Simulation summary

Crystal  Space group  Theory  Volume [Å3/atom]
FrTl5F6  C2/m  r2SCAN  23.2
ordered SnSe0.75S0.25  P2/c  r2SCAN+rVV10  26.3